| Compound | Space group | System | Theory | Remark | Result |
|---|---|---|---|---|---|
| Pt4Pd3Co2 | C2/m, monoclinic | - | EAM (force field) | without LO-TO splitting | highest phonon wavenumber at q = 0 (without LO–TO splitting) 228 cm-1 |
| Al10WTi | P312, trigonal | - | PBEsol | doubtful | maximum local spin moment 0.305 μ_B |
| Al6NiCoPt2 | Pm, monoclinic | +4.5% biaxial strain in the (001) plane | r2SCAN-L | - | average DOS within approximately ±0.2 eV of the Fermi level 0.320 states/eV per atom |
| double perovskite MoMnBa2O6 | Fm-3m, cubic | - | PBEsol | doubtful | longitudinal sound speed in the polycrystalline material 5.285 km/s; transverse wave speed cT in a polycrystalline solid 2.967 km/s; Debye characteristic temperature from elastic data 420.8 K |